DFT results

Q: What does r2SCAN+rVV10 give for V16Mo16O87Te in R3m (no spin)?
A: The enthalpy of formation is -2.1 eV atom⁻¹.

Task: estimate the DFT (r2SCAN) result for orthorhombic Ba2(O2)2·H2O in No. 42.
Answer: magnetic moment per atom 0.0 μB per atom

Task: estimate the DFT (r2SCAN) result for monoclinic Hf4Ta2TlB8Bi in No. 15.
Answer: density 11.29 g/cm³, energy relative to the most stable decomposition products 78 meV per atom, cohesive energy 6.73 eV atom⁻¹ and Fermi-level density of states 0.18 per eV per atom

Q: What does r2SCAN+U give for rhombohedral LiFeSiO4 in No. 146?
A: The bulk elastic modulus is 88 GPa.

Q: What does r2SCAN+rVV10 give for Ag10Te in I4/mmm?
A: The magnetic moment per atom is 0.0 μB per atom.

Q: What does r2SCAN+U give for rhombohedral cobalt(II) metasilicate in No. 148?
A: The highest magnetic moment on any atom is 2.57 Bohr magnetons, the magnetisation μ0M is 0.00 T and the energy change from FM to the most stable non-FM ordering is -6 meV per magnetic atom.

Task: estimate the a fit to the RPA's screening (on r2SCAN's bands) result for orthorhombic LiGeB6 in No. 64.
Answer: screening parameter 1.39 Å⁻¹

Task: estimate the DFT (r2SCAN) result for hexagonal Ho14Si3As13 in No. 187.
Answer: specific surface energy of the easiest face in its most favourable termination 0.63 J m⁻², work function ϕ of the energetically favoured termination of the easiest-to-form crystal face 4.85 eV and plan-view Si share of the lowest-surface-energy plane 86 %

Task: estimate the r2SCAN+rVV10 result for trigonal Mg3Sn3Sb2I12 in No. 156.
Answer: atomic volume 37 A^3/atom

Q: What does HSE06 without dispersion (on r2SCAN+rVV10's structures) give for monoclinic antimony orthophosphate in No. 11 (scheme: MBD-FI, parts: layers)?
A: The E_exf (HSE06, no dispersion) is 7.1 meV/Å².

Q: What does DFT (r2SCAN) give for tetragonal Sc4Pt3Sn in No. 123?
A: The bulk elastic modulus is 126 GPa.

Task: estimate the RPBE result for the (100) surface plane of monoclinic Ba2Pd3PtTl2In2 in No. 6 (remark: on the first side of (100), C next to Pt, O to Ba).
Answer: RPBE activation energy for CO2 dissociation from the gas phase 0.040 eV, activation barrier Ea for CO2(ads) dissociation calculated with the RPBE functional 0.77 eV and RPBE transition-state energy for CO2 dissociation 0.04 eV